First-principles data

Ca3MgMo4O16 in #5 by DFT-LDA (remark: doubtful: it includes the strain energy of another functional's geometry) -> mixing enthalpy with respect to P2/c MgMoO4 and P2/c CaMoO4 12.89 meV per atom